Q: What does HSE12s give for the (10-11) surface of YCr2O6 [P-31m] (12.7 Å film)?
A: The calculated band gap is 2.02 eV.